{"formula": "cubic Cl4K3Tl", "sg": "Pm-3m, no. 221", "xc": "an optimally tuned hybrid (PBE-based, with a spin-orbit correction)", "calculated energy difference ΔE_g between the smallest direct and fundamental band gaps using the optimally tuned (OT) hybrid [eV]": 0.00}
{"formula": "trigonal As2O6Pb", "sg": "P-31m, no. 162", "xc": "an optimally tuned hybrid (PBE-based, with a spin-orbit correction)", "calculated energy difference ΔE_g between the smallest direct and fundamental band gaps using the optimally tuned (OT) hybrid [eV]": 0.35}